DFT results

amorphous SiO$_2$ film surface with an areal OH density of 4.1/nm², reaction O-[C3H9Si]* + ZnEt2 → O-ZnEt* + [C3H9Si]Et (ZnEt2 = diethylzinc) at a full inhibitor layer of (dimethylamino)trimethylsilane (bound by SiMe3(NMe2) + H* → SiC3H9* + C2H7N; 2.8 per nm²), simulation cell cross-section 1.45 nm² | r²SCAN+rVV10 (remark: not checked against measurements; one patch of a glass that a learned potential made; the slab has a lower form) | saddle-point energy relative to the isolated reactants: 1.42 eV | activation energy from the adsorbed state: 1.99 eV | final-state energy with products adsorbed, relative to reactants at infinite separation: -0.47 eV | overall reaction energy, separated reactants to separated products: 0.06 eV
β-Si$_3$N$_4$(0001) with mixed OH/NH termination (6.0 and 6.0 groups per nm², respectively), reaction O-H* + Ru(EtCp)2 → O-Ru(EtCp)* + EtCpH (Ru(EtCp)2 = bis(ethylcyclopentadienyl)ruthenium) at a full inhibitor layer of bis(dimethylamino)dimethylsilane (bound by SiMe2(NMe2)2 + H* → SiC4H12N* + C2H7N; 2.0 per nm²), less one molecule per cell,, simulation cell cross-section 1.50 nm² | HSE06-D3(BJ)//r²SCAN+rVV10 (remark: not checked against measurements; from a constrained structure, not a true saddle; the slab has a lower form) | saddle-point energy relative to the isolated reactants: 0.29 eV | activation energy from the adsorbed state: 1.50 eV | E$_{TS}$(inhibited) − E$_{TS}$(uninhibited), each at its best site: -0.69 eV
bare W(110), reaction MoCl5 → MoCl5* (between the inhibitors) at a full inhibitor layer of ethanol (bound by EtOH → C2H5O* + ½ H2; 6.7 per nm²), less one molecule per cell,, 1.48 nm² cell | rev-vdW-DF2//r²SCAN+rVV10 (remark: not checked against measurements; the inhibitors move aside, over an unknown barrier; the reference layer relaxed to a lower form; the top may be a constrained point on the way into the layer) | saddle-point energy relative to the isolated reactants: -0.92 eV
clean (0001) facet of Ru, reaction HfCp(NMe2)3 → C11H22HfN3* + H* (by C-H scission; HfCp(NMe2)3 = (cyclopentadienyl)tris(dimethylamido)hafnium) at a full inhibitor layer of 1,2,4-triazole (bound by triazole → C2H3N3*; 3.8 per nm²), less one molecule per cell,, simulation cell cross-section 1.57 nm² | r²SCAN+rVV10 (remark: not checked against measurements) | saddle-point energy relative to the isolated reactants: -0.46 eV | activation energy from the adsorbed state: 0.88 eV | E$_{TS}$(inhibited) − E$_{TS}$(uninhibited), each at its best site: 2.59 eV | final-state energy with products adsorbed, relative to reactants at infinite separation: -1.43 eV
amorphous Al2O3 with 7.2 OH per nm², reaction O-H* + MoF6 → O-MoF5* + HF at a full inhibitor layer of butylphosphonic acid (bound by BuPO3H2 + OH* → PC4H10O3* + H2O; 5.4 per nm²), less one molecule per cell,, 1.11 nm² cell | optB88-vdW//r²SCAN+rVV10 (remark: not checked against measurements; one patch of a glass that a learned potential made; the reference layer relaxed to a lower form; the slab has a lower form) | saddle-point energy relative to the isolated reactants: 0.23 eV | activation energy from the adsorbed state: 1.12 eV | E$_{TS}$(inhibited) − E$_{TS}$(uninhibited), each at its best site: 1.16 eV | final-state energy with products adsorbed, relative to reactants at infinite separation: -0.79 eV | overall reaction energy, separated reactants to separated products: -0.38 eV